DFT results

Q: What does rev-vdW-DF2 give for Al(N(CH3)2)3 adsorbed on Al-terminated RuAl(100) precovered with 1.9 tmm per nm² (1.61 nm² cell, tmm: trimethylenemethane)?
A: The shortest bond from adsorbate Al to surface Ru is 2.66 Å, the shortest bond from adsorbate Al to surface Al is 2.69 Å, the shortest bond from adsorbate N to surface Al is 2.00 Å, the longest Al-N bond length within the adsorbate is 2.01 Å and the longest C-N bond length within the adsorbate is 1.48 Å.